| Formula | Space group | System | Method | Ionization energy [eV] | expt. |
|---|---|---|---|---|---|
| In₂GaAl₂P₅ | Cm | (010) surface, film thickness 4.0 Å | DFT (PBEsol) | 5.6 | - |
| M'-LuTaO4 | P2/c | (010) surface, 10.8 Å film | DFT (PBE) | 7.7 | - |
| InGaAlP₃ | P3m1 | (112̄0) surface, film thickness 4.0 Å | WC | 5.6 | - |
| Ga₄TeSe₃ | P2/m | 2D sheet, 2L | HSE06@PBE | 5.8 | - |
| ScInAl₂N₄ | P3m1 | (112̄0) surface, film thickness 8.3 Å | DFT (PBEsol) | 4.8 | - |
| r-BN | R3m | sheet, 1 layer | hybrid DFT (HSE06) | 6.6 | - |
| BeMgO2 | P3m1 | (11-20) surface, 6.1 Å film | DFT (PBE) | 5.6 | - |
| rock-salt LiCl | Fm-3m | (001) surface, 10.3 Å film | hybrid DFT (HSE06) | 8.1 | - |
| alpha-germanium telluride | - | (112̄0) surface, film thickness 6.2 Å | PW91 | 4.8 | - |
| α-cristobalite silica | - | (100) surface, film thickness 10.1 Å | DFT (PBEsol) | 7.8 | SiO2 (amorphous): ionisation energy = 9.4 eV |
| LiCuClBr | P3m1 | (112̄0) surface, film thickness 3.9 Å | hybrid DFT (HSE06) | 6.3 | - |
| wurtzite germanium carbide | - | (101̄0) surface, 11.2 Å thick hydrogen-passivated film | DFT (LDA) | 4.4 | - |
| BiSbS3 | Cm | sheet, 1 layer | PBE+D3(BJ) | 5.9 | - |
| RbO | Immm | (100) surface, 8.3 Å film | TPSS | 1.9 | - |
| InAlB₂Sb₄ | Cm | (010) surface, film thickness 8.1 Å | DFT (PBEsol) | 4.7 | - |
| rock-salt PbTe | Fm-3m | (001) surface, 9.7 Å film | optB88-vdW | 4.8 | PbTe (Fm-3m): ionisation energy = 5 eV (photoemission threshold) |